First-principles data

Within r2SCAN+rVV10, a top La atom (originally bonded to 9 F) carrying 2 NMe2 (the surface has 2 F fewer) on LaF3 (0001) surface (1.33 nm² supercell) (remark: a state may be metastable) is found to have a Bader charge of the La atom of 2.32 e, a total Bader charge of the ligands of -1.31 e, an outward displacement of the La atom of 0.17 Å, a length of the La atom's shortest bond to the surface of 2.45 Å and a number of the La atom's remaining bonds to the surface of 8.
A top La atom (originally bonded to 8 Cl) carrying 2 PMe3 on LaCl3 (10-10) surface (1.96 nm² supercell) was studied in r2SCAN+rVV10 (remark: a state may be metastable), where its Bader charge of the La atom equals 2.08 e, its total Bader charge of the ligands equals 0.21 e, its outward displacement of the La atom equals 0.35 Å, its length of the La atom's shortest bond to the surface equals 2.87 Å and its number of the La atom's remaining bonds to the surface equals 7.